Simulation summary

hybrid DFT (HSE06) run on cubic Y2O3 (Ia-3), F on O's site next to F on O's site, charge +1, spin 1/2, about C1 symmetry, nucleus: Y with 5 O at 2.21 to 2.35 Å and 1 F at 2.49 Å, 4.07 Å from the atom with the most spin, mean of 2 alike (remark: hardly checked against measurements for such a metal; this charge is never the stable one; the orbital term is left out, and may be large; the isotropic part lacks core polarization) finished: smallest-magnitude principal value of the ⁸⁹Y hyperfine tensor = -26.9 MHz, intermediate-magnitude principal component of A(⁸⁹Y) = -27.7 MHz, yttrium-89 principal hyperfine coupling of greatest magnitude = -37.0 MHz